| Formula | Symmetry | System | experiment | Theory | Remark | Result |
|---|---|---|---|---|---|---|
| alpha-Bi2O3 | P21/c | +1% uniaxial strain along [100] | unstrained Bi2O3 (α, P21/c): band gap = 2.84 eV (powder) | hybrid DFT (HSE06) | - | theoretical VBM–CBM gap 3.27 eV |
| Cd2 Pb1 Se1 Te2 | P3m1 | at 1 GPa | - | PET-OMAD-S (machine-learned potential) | - | cell volume per atom 34.5 Å3/atom |
| Nb3VCr2Co2 | Pmm2 | - | - | hybrid DFT (HSE06) | doubtful: it includes the strain energy of another functional's geometry | E − E(I4mm ordering) -28.57 meV/atom |
| Pb2 S1 Sn1 Te2 | I4/mmm | at 4.5 GPa | - | DFT (r2SCAN) | - | theoretical VBM–CBM gap 0.16 eV |
| Na2HfF6 (sodium hexafluorohafnate(IV)) | P-31m | - | - | LDA+U | - | conduction-band effective mass 0.56 mₑ |
| Cd2 O6 W1 Zn1 | P21/c | +3% shear strain between [001] and [010] | - | DFT-PBEsol | doubtful | conduction-band effective mass 0.69 mₑ |
| Ba3 Cl2 O5 Tb2 | I4/mmm | -1.2% biaxial strain in the (110) plane | - | DFT-PBEsol | - | cell volume per atom 19.6 Å3/atom |
| Cu2CdGeTe4 | P1 | - | - | AM05 | doubtful: it includes the strain energy of another functional's geometry | E − E(I-42m ordering) 52.73 meV/atom |
| C46H54Si2 | P-1 | - | - | DD-RSH-CAM | - | theoretical VBM–CBM gap 2.59 eV |
| Co3 Fe4 Mn1 | I4/mmm | - | - | PBEsol+DMFT | - | largest lasting magnetic moment of any d shell in the paramagnetic regime 2.048 μ_B; highest instantaneous on-site magnetic moment of the d electrons 2.724 μ_B |
| B2 Co1 Mn1 | Pmc21 | at 6 GPa | - | DFT (LDA) | - | theoretical VBM–CBM gap 0.00 eV |
| Ba1 Fe1 Ir1 O6 | P312 | at 1.5 GPa | - | vdW-DF-cx | doubtful | magnetic moment per atom 0.11 μB/atom |